Calculated properties

Formula & Space group & Case & Functional & Net spin moment of the cell [μB] & Largest spin moment on one atom [μB] \\
\hline
monoclinic AlICl$_{6}$ & P2$_{1}$, #4 & Te$_{\mathrm{Cl}}$ (site 6 of 6), sublattice concentration 1/24 & rVV10 & 1 & 0.447 \\
cubic RbMgBO$_{3}$ & P2$_{1}$3, #198 & neutral V$_{\mathrm{Mg}}$, 24-atom simulation cell & PBEsol & 2 & 0.238 \\
tetragonal Cs$_{2}$ScCl$_{5}$ & P4/mmm, #123 & Hf$_{\mathrm{Sc}}$, sublattice concentration 1/4 & vdW-DF2 & 1 & 0.350 \\
delafossite YCuO$_{2}$ & R-3m, #166 & Sb$_{\mathrm{Cu}}$, sublattice concentration 1/7 & PBEsol+U & 2 & 0.905 \\